DFT results

With DFT-r2SCAN, we obtain for AgInS₃Ti [Cmcm] a formation energy of -0.91 eV per atom. With DFT-r2SCAN, we obtain for I₄In₂LiNa [P2/m] a r2SCAN gap without the coupling of 1.84 eV. With r2SCAN+rVV10, we obtain for Sb₂Se₅Sn [P1] a hole mass (at 8° from c) of 0.47 m_e, a hole mass (at 8° from a) of 2.8 m_e and a hole mass (at 4° from the normal to the ac plane) of 9.8 m_e. With r2SCAN+rVV10, we obtain for DyPr₃S₈Tl₄ [R3̄m] a mean Bader basin volume (Tl) of 30.4 Å³, a mean Bader basin volume (Pr) of 19.8 Å³, a mean Bader basin volume (Dy) of 16.1 Å³ and a mean Bader basin volume (S) of 30.4 Å³. With DFT-HSE06, we obtain for GeS₂Se₂Sr₂ [Ama2] a calculated band gap of 3.20 eV. With DFT-r2SCAN, we obtain for B₆Ti₄V [Cmmm] a mean Bader basin volume (Ti) of 9.6 Å³, a mean Bader basin volume (V) of 8.7 Å³ and a mean Bader basin volume (B) of 10.0 Å³. With r2SCAN+U, we obtain for MoO₅Sb [P2₁/c] an elastic constant (C11) of 162 GPa, an elastic constant (C12) of 77.9 GPa, an elastic constant (C13) of 48.7 GPa, an elastic constant (C22) of 221 GPa, an elastic constant (C23) of 31.5 GPa and an elastic constant (C33) of 190 GPa. Calculations on Bi₂O₅S [P1] with DFT-HSE06 yield a calculated least direct gap of 3.82 eV, a calculated band gap with spin-orbit coupling of 2.57 eV and a calculated least direct gap with spin-orbit coupling of 3.30 eV. Calculations on Fr2AuBr7 [I4/mmm] with r2SCAN+rVV10 yield a field gradient Vzz (Fr) of 0.29 ×10²¹ V/m² and a field gradient's asymmetry (Fr) of 0.00. Calculations on GaMg₄Sn [C2/m] with DFT-r2SCAN yield an interband ε2 (3 eV) of 8.1 and an interband ε2 (5 eV) of 1.5. Calculations on Ge₂Ru₂Sm [I4/mmm] with DFT-r2SCAN yield an elastic constant (C11) of 236 GPa, an elastic constant (C12) of 109 GPa, an elastic constant (C13) of 93.7 GPa, an elastic constant (C33) of 208 GPa, an elastic constant (C44) of 63.9 GPa and an elastic constant (C66) of 94.4 GPa. Calculations on Cu2PdGa [P4/mmm] with DFT-r2SCAN yield a permittivity at 633 nm (ε1) of -6.1 and a permittivity at 633 nm (ε2) of 13.